Simulation summary

formula & symmetry & case & functional & remark & result \\
\hline
ordered AlSb$_{0.5}$As$_{0.5}$ & No. 115 & Mg replacing Al & r2SCAN+rVV10 with HSE06 band edges & further charges may be stable & unpaired-electron count n$_{unp}$ at a net charge of 0 1; unpaired-electron count n$_{unp}$ at a net charge of -1 0.00 \\
La$_{3}$MoN$_{5}$ (100) surface & No. 140 & outermost layer La, subsurface 2 N & r²SCAN & - & computed electronic band gap of the surface 1.00 eV \\
Ca4GeN4 & P21/c & N on Ge's site & r2SCAN with HSE06 band edges & - & (+1/-1) level relative to the valence band maximum 1.65 eV; (+1/-1) level's depth below the conduction band minimum 0.81 eV; (-1/-2) level relative to the valence band maximum 2.31 eV; (-1/-2) level's depth below the conduction band minimum 0.14 eV \\
chalcopyrite MgSiP$_{2}$ & No. 122 & P-on-Si antisite, at the allowed chemical potentials that minimize its formation energy & r2SCAN with HSE06 band edges & further charges may be stable & E$_{form}$ at the VBM (q = +1) -0.31 eV; E$_{form}$ at the VBM (q = -1) 3.59 eV \\